Nb5Pd4P4 (niobium palladium phosphide) (#87), (100) facet | r²SCAN | surface energy γ 1.73 J m⁻²
MgBe4Te5 (I-4m2) | r2SCAN+rVV10 | magnetization M 0.00 μB per atom